{"compound": "bare (010) face of beta-Ga2O3", "system": "Ga atom (in C4H10Ga; bonded to 2 C, and to 2 O of the surface) of reacted GaEt3 (split into C4H10Ga (on O) and C2H5 (on Ga)), adsorption density 0.73 nm⁻²", "method": "HSE06 ΔSCF on r²SCAN+rVV10 geometries", "remark": "its lab check passed, but had no case like this; the surface is metastable, as it has a lower form; its calibration, in a metal, may not carry over; other products may be lower", "Ga 2p3/2 core-level binding energy (CLBE, from the surface's pre-adsorption vacuum level, aligned to one measured peak) [eV]": 1122.91}
{"compound": "GaN(10-10) with one NH2 on each surface Ga atom and one H on each surface N atom", "system": "Ga atom (in C2H6Ga; bonded to 2 C, and to 2 N of the surface) of the adsorbed product of the step N-H* + GaMe3 → N-GaMe2* + CH4, adsorption density 1.01 nm⁻²", "method": "HSE06 ΔSCF on r²SCAN+rVV10 geometries", "remark": "its lab check passed, but had no case like this; its calibration, in a metal, may not carry over; the product may have lower forms", "Ga 2p3/2 core-level binding energy (CLBE, from the surface's pre-adsorption vacuum level, aligned to one measured peak) [eV]": 1121.02}
{"compound": "pristine GaAs(110)", "system": "surface Ga atom (bonded to 3 As, and to C of the adsorbate; 0.3 Å below the adsorbate-free surface's top heavy atom) beside intact adsorbed MgCp2, adsorption density 0.74 nm⁻²", "method": "HSE06 ΔSCF on r²SCAN+rVV10 geometries", "remark": "its lab check passed, but had no case like this; partly dissociated, with a bond stretched by over 18%; its calibration, in a metal, may not carry over", "Ga 2p3/2 core-level binding energy (CLBE, from the surface's pre-adsorption vacuum level, aligned to one measured peak) [eV]": 1121.77}